First-principles data

* LaAgGa3 [No. 119]: PET-MAD-S 1.6 (machine-learned potential) formation energy -0.58 eV/atom
* In3P2As [No. 156]: PET-OMAD-S (machine-learned potential) formation energy -0.20 eV/atom
* ordered Cd0.5Hg0.5ClBr [No. 11]: PBE+D3(BJ) formation energy -0.92 eV/atom
* La4S5O [Cm]: MACE-MPA-0+D3(BJ) (machine-learned potential) formation energy -2.52 eV/atom
* Cs2HgF4 [No. 139]: LDA formation energy -2.40 eV/atom
* K2PbSnCl6 [No. 123]: PET-MAD-S 1.6 (machine-learned potential) formation energy -1.59 eV/atom
* Co3PdFe2 [P3m1]: r2SCAN (remark: doubtful: it includes the strain energy of another functional's geometry) formation energy 0.06 eV/atom
* MnFePd3Ni3 [No. 99]: r²SCAN+rVV10 (remark: doubtful: it includes the strain energy of another functional's geometry) formation energy -0.20 eV/atom